MnPt2Cu6 (C2/m, #12), (100) slab, thickness t = 21.0 Å | DFT-PBEsol (remark: not the ground state) | mean distance to the nearest neighbour: 2.526 Å | distance between the film's outermost nuclei: 20.22 Å | shortest distance between two atoms: 2.493 Å
BiAsS3 (Pnma, #62), (010) slab, thickness t = 3.8 Å | DFT-PBEsol | mean distance to the nearest neighbour: 2.325 Å | distance between the film's outermost nuclei: 2.544 Å | shortest distance between two atoms: 2.245 Å
ScZrP2 (P4/mmm, #123), (110) slab, thickness t = 5.2 Å | DFT (r2SCAN) | mean distance to the nearest neighbour: 2.614 Å | distance between the film's outermost nuclei: 2.925 Å | shortest distance between two atoms: 2.593 Å
La4YAu5 (P4/mmm, #123), (110) slab, thickness t = 10.4 Å | DFT (r2SCAN) | mean distance to the nearest neighbour: 3.045 Å | distance between the film's outermost nuclei: 8.258 Å | shortest distance between two atoms: 2.906 Å
GaSb (R-3m, #166), (10-11) slab, thickness t = 11.1 Å | DFT (r2SCAN) | mean distance to the nearest neighbour: 2.637 Å | distance between the film's outermost nuclei: 9.407 Å | shortest distance between two atoms: 2.462 Å
RhSbO4 (P21/c), (010) surface, 4.6 Å film | hybrid DFT (HSE06) | mean distance to the nearest neighbour: 1.938 Å | distance between the film's outermost nuclei: 4.316 Å | shortest distance between two atoms: 1.891 Å
Sc2SiS, (11-20)-oriented film, thickness ≈ 7 Å, indexed as {110} in the underlying cubic cell, In substituted for the outermost Sc | DFT-PBEsol | mean distance to the nearest neighbour: 2.537 Å | height between the outermost atoms: 5.898 Å | distance from a replaced site to the nearest atom of the rest of the film: 2.716 Å
Fe3N2 (Pnma), (001) surface, 5.5 Å film | DFT (r2SCAN) | mean distance to the nearest neighbour: 1.961 Å | distance between the film's outermost nuclei: 4.206 Å | shortest distance between two atoms: 1.862 Å
ZnInGa, (001)-oriented film, ~12 Å thick, indexed on the ordered crystal's axes, outermost Ga replaced by Al | DFT-PBEsol | mean distance to the nearest neighbour: 2.673 Å | height between the outermost atoms: 10.04 Å | distance from a replaced site to the nearest atom of the rest of the film: 2.563 Å
TaPtSe2Te2 (Pm, #6), ultrathin sheet, 2L | r²SCAN+D3(BJ) | mean distance to the nearest neighbour: 2.585 Å | height between the outermost atoms: 10.14 Å | mean spacing of the layers: 6.495 Å
Pb2SeTe (I4_1/amd, #141), (001) slab, thickness t = 9.4 Å | hybrid DFT (HSE06) | mean distance to the nearest neighbour: 3.002 Å | distance between the film's outermost nuclei: 6.661 Å | shortest distance between two atoms: 2.901 Å
α-OsP4 (P21/c), (010) surface, 9.3 Å film | hybrid DFT (HSE06) | mean distance to the nearest neighbour: 2.202 Å | distance between the film's outermost nuclei: 8.752 Å | shortest distance between two atoms: 2.137 Å